Computed values

[scalar-relativistic LDA] pair of neutral Be and Os atoms in vacuum, lowest electronic state found, relative to the separate atoms (remark: not checked against measurements): interaction energy (0.45 Å apart) = 657.9 eV, interaction energy (0.5 Å apart) = 478.5 eV, interaction energy (0.6 Å apart) = 266.8 eV